At the DFT-LDA level, monoclinic ZrSnS4 (No. 10) (ε_[001] = +1%, uniaxial) shows an E(ε) − E(0) of 0.692 meV atom⁻¹ and a uniaxial tensile stress (negative in compression) of 1.038 GPa.
According to r2SCAN meta-GGA, CrPtS4 (P2/m) (remark: doubtful: it includes the strain energy of another functional's geometry) has a ΔH_f of -0.58 eV per atom.
At the GGA-PBE level, GaAlN2 (P3m1) (+0.75% biaxial strain in the (0001) plane) shows a calculated band gap of 2.64 eV.
According to PW91, hexagonal TlBi2 (No. 191) has a calculated band gap of 0.00 eV. Measurements on it find a band gap of 0 eV (a metal, no gap).
At the r2SCAN meta-GGA level, hexagonal SbS (No. 194) shows an electronic density of states near the Fermi level (within about 0.2 eV) of 0.443 states/eV per atom and an average electron speed at the Fermi level of 8.850 10⁵ m/s.
According to LAK, orthorhombic Ta3Al5 (No. 47) (biaxial ε_∥ = -1%, (001) plane) has an electronic density of states near the Fermi level (within about 0.2 eV) of 0.412 states/eV per atom.
According to MEAM (force field), hexagonal CoPd (No. 187) (ε_[11-20] = -2.4%, uniaxial) has a V/N of 13.0 Å3/atom.
According to GGA-PBEsol, 3C-SiC (F-43m) (+1.5% biaxial strain in the (111) plane) has an electron effective mass of 0.29 mₑ. As measured, unstrained SiC (zincblende, F-43m) has an electron mass of 0.31 m_e.
At the DFT-LDA level, ScGaN2 (R-3m) (-1% biaxial strain in the (0001) plane) shows a V/N of 10.0 Å3/atom.
According to mBJ, Sn3SiO8 (R-3) (+3% uniaxial strain along [11-20]) has an electron effective mass of 0.25 mₑ.
At the PBE+U level, orthorhombic Mn2Ag2F7 (No. 74) shows a highest spin moment of any atom of 4.570 μB.
According to LDA+U, tetragonal Cr2TeO6 (No. 136) (remark: not the ground state) has a net spin moment of 0.67 μB/atom.
At the MACE-MPA-0 (machine-learned potential) level, hexagonal DyH3O3 shows a ΔH_f of -2.12 eV per atom.
According to GGA-PBE, CuAu-ordered In0.5Ga0.5P has a V/N of 23.8 Å3/atom.
According to PBE+D3(BJ), trigonal TaW3S6Te2 (No. 156) (ε_[1-100] = -0.75%, uniaxial) has a mean lateral strain ε_lat of 0.216 %.
According to r2SCAN meta-GGA, orthorhombic GeSb2Se2Te2 (No. 44) has a ΔH_f of -0.07 eV per atom.
At the r2SCAN meta-GGA level, tetragonal LuBiGa2O6 (No. 123) shows a calculated direct gap E_g,dir of 2.841 eV.
According to PW91, monoclinic GaAlS3 (No. 12) (keeping the GaAlSe3 lattice) has a calculated band gap of 0.24 eV.
At the GGA-PBE level, tetragonal MnFeNi6 (No. 123) (biaxial ε_∥ = +2%, (001) plane) shows a net spin moment of 1.24 μB/atom.
At the PBE+U level, rhombohedral BeZnS2 (No. 160) (biaxial ε_∥ = +2%, (0001) plane) (remark: doubtful) shows an electron effective mass of 0.24 mₑ.
According to GGA-PBE, tetragonal TiRuIrAl (No. 99) (ε_[110] = -1%, uniaxial) has a V/N of 14.2 Å3/atom.
At the r2SCAN meta-GGA level, trigonal ordered Sn0.25Si0.75O2 (No. 143) (remark: doubtful) shows a hole effective mass (harmonic mean over directions) of 2.411 mₑ.
At the PBE+U level, orthorhombic Tl2CoGe2O6 (No. 20) shows a V/N of 17.0 Å3/atom.
According to PBE+U, CaLaV2O6 (P21) has a net spin moment of 0.04 μB/atom.
According to GGA-PBEsol, hexagonal Ru5Rh (No. 187) has an electronic density of states near the Fermi level (within about 0.2 eV) of 0.878 states/eV per atom.
At the HSE06@PBE level, tetragonal Hf5SiN8 (No. 82) shows a calculated band gap of 2.70 eV.
According to DFT-LDA, trigonal ordered In0.5Sc0.5N (No. 156) (remark: doubtful) has an average high-frequency dielectric constant of 7.257.
According to GGA-PBE, monoclinic Y3CoSi3 (No. 12) has a ΔH_f of -0.81 eV per atom.
According to SevenNet-0 (machine-learned potential), NaCl-type indium(II) telluride (ε_biax = +1% in the (001) plane, all other strains zero) has an E(ε) − E(0) of 1.461 meV atom⁻¹ and a mean in-plane normal stress in the tension-positive convention of 0.741 GPa.
According to GGA-PBE, WMoTe4 (Pm) has an electronic density of states near the Fermi level (within about 0.4 eV) of 0.329 states/eV per atom.
At the rSCAN level, tetragonal Ba3Sc2O6 (No. 139) (remark: doubtful: it includes the strain energy of another functional's geometry) shows a ΔH_f of -3.32 eV per atom.
According to GGA-PBEsol, cubic ordered Cs0.25Rb0.75H (No. 221) (+1.5% [110] uniaxial strain, lateral dimensions fixed) has a nearest-neighbor distance averaged over all atoms of 3.016 Å, a distance from rubidium to the closest atom in its first coordination shell of 3.016 Å and a longest Rb bond length in the first coordination shell of 3.039 Å.